We ran HISS on CaNi2Pd2Al6 (Amm2) (on the lattice of CaNi2Pd2Ga6) and found that its mean density of states in a window of roughly ±0.4 eV centred on E$_{F}$ is 0.298 states/eV per atom.
We ran LDA on m-Nb$_{12}$O$_{29}$ (-1.6% biaxial strain in the (100) plane) and found that its mean density of states in a window of roughly ±0.4 eV centred on E$_{F}$ is 0.171 states/eV per atom.
We ran HSE12 on HfTaTeSSe$_{2}$ (No. 6) (+2.4% biaxial strain in the (001) plane) and found that its mean density of states in a window of roughly ±0.4 eV centred on E$_{F}$ is 0.357 states/eV per atom.
We ran GAM on PdCo$_{6}$Sn$_{4}$ (No. 156) and found that its mean density of states in a window of roughly ±0.4 eV centred on E$_{F}$ is 1.066 states/eV per atom, its electron spin polarization in an energy window around E$_{F}$ is -68.09 % and its largest on-site spin moment is 1.842 Bohr magnetons.
We ran r²SCAN on Hf$_{4}$CoNi$_{3}$Ge$_{4}$ (No. 121) (-2% biaxial strain in the (001) plane) and found that its mean density of states in a window of roughly ±0.4 eV centred on E$_{F}$ is 0.540 states/eV per atom, its strain-induced change in total energy is 11.57 meV per atom and its mean in-plane normal stress in the tension-positive convention is -6.113 GPa.
When W$_{2}$FePt$_{9}$ (No. 123) is calculated with r²SCAN-L, the mean density of states in a window of roughly ±0.4 eV centred on E$_{F}$ is 1.024 states/eV per atom, the electron spin polarization in an energy window around E$_{F}$ is -14.75 % and the largest on-site spin moment is 3.194 Bohr magnetons.
When FeSb$_{2}$O$_{6}$ (No. 149) is calculated with r²SCAN, the mean density of states in a window of roughly ±0.4 eV centred on E$_{F}$ is 0.277 states/eV per atom, the electron spin polarization in an energy window around E$_{F}$ is -80.12 %, the largest on-site spin moment is 3.896 Bohr magnetons and the E$_{rel}$ (reference: P$\bar{3}$1m ordering, 67% unlike pairs) is -3.585 meV per atom.
When Si2CP4 (Aea2) is calculated with optB88-vdW, the mean density of states in a window of roughly ±0.4 eV centred on E$_{F}$ is 0.136 states/eV per atom.
We ran HSE06+D3(BJ) on C6H12AgN2O8 (P-1) (at 2 GPa) (remark: doubtful: the average over energy may be far from the value at the Fermi level itself, and can even change the other way) and found that its mean density of states in a window of roughly ±0.4 eV centred on E$_{F}$ is 0.096 states/eV per atom.
We ran HSE06 on ordered Mn$_{8}$Sn$_{0.5}$Ge$_{0.5}$ (No. 12) (+3.6% uniaxial strain along [010]) (remark: doubtful: the average over energy may be far from the value at the Fermi level itself, and can even change the other way) and found that its mean density of states in a window of roughly ±0.4 eV centred on E$_{F}$ is 0.478 states/eV per atom.
When EuHg (No. 221) is calculated with PBEsol, the mean density of states in a window of roughly ±0.4 eV centred on E$_{F}$ is 3.068 states/eV per atom, the electron spin polarization in an energy window around E$_{F}$ is 81.25 %, the isotropic shear modulus μ (Hill approximation) is 23.16 GPa, the aggregate Young's modulus Y (VRH) is 59.28 GPa, the largest on-site spin moment is 6.839 Bohr magnetons and the polycrystalline Poisson's ratio ν (Hill average) is 0.280.
We ran HSE06 on MoRh (No. 51) and found that its mean density of states in a window of roughly ±0.4 eV centred on E$_{F}$ is 0.486 states/eV per atom.